With DFT (r2SCAN), we obtain for an extra Ag atom in ordinary-density amorphous SiO2 built by bond switching (average of the lowest-energy sites of the cells) (remark: not checked against measurements; the glass is a bond-switching model; inside a band) a double donor level (+1/+2) above Ev of -0.86 eV.